According to DFT-HSE06, trigonal Rh$_{2}$Ni [P$\bar{3}$m1, #164] has an average DOS within approximately ±0.2 eV of the Fermi level of 0.651 states/eV per atom, a near-E$_{F}$ spin polarization of -19.85 % and a largest atomic spin magnetic moment of 1.131 μ_B.
At the vdW-DF-cx level, the (010) surface of Ti2VSi2Ge [Cmmm] (10.7 Å film) shows an average DOS within approximately ±0.2 eV of the Fermi level of 0.647 states/eV per atom.
At the DFT-PBEsol level, α-Sn [Fd$\bar{3}$m, #227] shows an average DOS within approximately ±0.2 eV of the Fermi level of 0.070 states/eV per atom.
At the DFT (LDA) level, monoclinic Ti$_{3}$Nb$_{2}$C$_{4}$ [C2/m, #12] shows an average DOS within approximately ±0.2 eV of the Fermi level of 0.361 states/eV per atom.
At the DFT-PBEsol level, a film with its surfaces parallel to the (101) planes of Mg$_{4}$GaSn (about 11 Å thick ({111} on the underlying cubic axes), with Li for the outermost Mg) (remark: doubtful) shows an average DOS within approximately ±0.2 eV of the Fermi level of 0.515 states/eV per atom.
At the DFT-PBEsol level, a (11$\bar{2}$0) slab of hexagonal ScPdSi [P$\bar{6}$m2, #187] (10.6 Å film) (remark: doubtful: the cells may differ in a second way, such as a distortion that only some of them made, so their differences needn't come from the stated change) shows an average DOS within approximately ±0.2 eV of the Fermi level of 0.537 states/eV per atom.
At the GAM level, a (100) slab of tetragonal Sc$_{4}$SiTe$_{3}$ [I4/mmm, #139] (14.2 Å film) shows an average DOS within approximately ±0.2 eV of the Fermi level of 0.594 states/eV per atom.
At the DFT (LDA) level, a (110) slab of tetragonal IrCoPtAl [P4mm, #99] (3.9 Å film) shows an average DOS within approximately ±0.2 eV of the Fermi level of 1.191 states/eV per atom and a largest atomic spin magnetic moment of 1.791 μ_B.
According to BEEF-vdW, a (110) slab of epsilon-Ti$_{2}$N [P4$_{2}$/mnm, #136] (3.5 Å film) has an average DOS within approximately ±0.2 eV of the Fermi level of 0.884 states/eV per atom.
At the DFT-HSE06 level, a film with its surfaces parallel to the (100) planes of AgIn (about 13 Å thick (on the ordered crystal's own axes), with Bi for the outermost In) shows an average DOS within approximately ±0.2 eV of the Fermi level of 0.276 states/eV per atom.
At the DFT-r2SCAN level, a (100) slab of tetragonal Pd$_{2}$Ni [I4/mmm, #139] (5.4 Å film) shows an average DOS within approximately ±0.2 eV of the Fermi level of 0.781 states/eV per atom, a near-E$_{F}$ spin polarization of -59.86 % and a largest atomic spin magnetic moment of 1.200 μ_B.
At the PBEsol+SOC level, tetragonal Pt$_{4}$NiAg [P4/mmm, #123] shows an average DOS within approximately ±0.2 eV of the Fermi level of 1.168 states/eV per atom, a largest atomic spin magnetic moment of 0.563 μ_B and a maximum on-site orbital magnetic moment (absolute value) of 0.045 μ_B.
According to DFT-PBEsol, the (11-20) surface of Ti4AuC2Sb [P-6m2] (4.7 Å film) has an average DOS within approximately ±0.2 eV of the Fermi level of 0.672 states/eV per atom.
At the DFT-r2SCAN level, a nanosheet of orthorhombic OsOCl$_{2}$ [Immm, #71] (2 layers) shows an average DOS within approximately ±0.2 eV of the Fermi level of 0.216 states/eV per atom.
According to DFT-PBEsol, a (100) slab of orthorhombic UAl$_{4}$ [Imma, #74] (4.3 Å film) (remark: not the ground state) has an average DOS within approximately ±0.2 eV of the Fermi level of 1.826 states/eV per atom, a near-E$_{F}$ spin polarization of 57.47 % and a largest atomic spin magnetic moment of 1.985 μ_B.
According to rev-vdW-DF2, the (010) surface of Pd5Sn [C2/m] (8.0 Å film) has an average DOS within approximately ±0.2 eV of the Fermi level of 0.862 states/eV per atom.